{"formula": "Sr3Cr2MoO9", "sg": "P-3m1", "case": "(10-11) surface, ending in CrO2 over SrO and MoO2, from the bulk band edges", "xc": "DFT-HSE06", "electron affinity [eV]": 3.2}
{"formula": "SrY2Si3O10", "sg": "P-1", "case": "O self-interstitial", "xc": "DFT-HSE06", "remark": "further charges may be stable", "transition level above valence band (+1/0) [eV]": 1.21, "transition level below conduction band (+1/0) [eV]": 5.60, "transition level above valence band (0/-2) [eV]": 2.92, "transition level below conduction band (0/-2) [eV]": 3.90}
{"formula": "Ru3Sn7(111) surface", "sg": "Im-3m", "case": "terminated by Sn over Ru3Sn3", "xc": "DFT-r2SCAN", "outer atoms move out from slab middle (Sn) [Å]": -0.04}
{"formula": "Sc2RuIn(100) surface", "sg": "P4/mmm", "case": "terminated by 2 Sc over RuIn and, on the other side, terminated by RuIn over 2 Sc", "xc": "DFT-r2SCAN", "mean surface energy [J/m²]": 1.86, "mean tensile surface stress averaged over directions [N/m]": 0.9}
{"formula": "A-type yttria(01-11) surface", "sg": "P-3m1", "case": "terminated by O over Y", "xc": "DFT-r2SCAN", "empty surface states below conduction bottom [eV]": 0.33, "tensile surface stress averaged over directions [N/m]": 2.4}
{"formula": "Ca3MoO6", "sg": "R-3", "case": "Ca–Mo exchange defect, charge: 0", "xc": "DFT-r2SCAN", "energy to exchange two nearby atoms [eV]": 3.60}
{"formula": "U4Al7Si5(101) surface", "sg": "I4/mmm", "case": "terminated by a half layer of Al2Si2 over U2Al", "xc": "DFT-r2SCAN", "outer atoms move out from slab middle (Al) [Å]": -0.10, "outer atoms move out from slab middle (Si) [Å]": -0.43}
{"formula": "Al2GeO4F2", "sg": "Pnma", "case": "H interstitial, in the growth that favours it most", "xc": "r2SCAN with HSE06 band edges", "formation energy with Fermi level at valence band top (charge +1) [eV]": -2.18, "formation energy with Fermi level at valence band top (charge 0) [eV]": 3.45, "formation energy with Fermi level at valence band top (charge -1) [eV]": 7.66}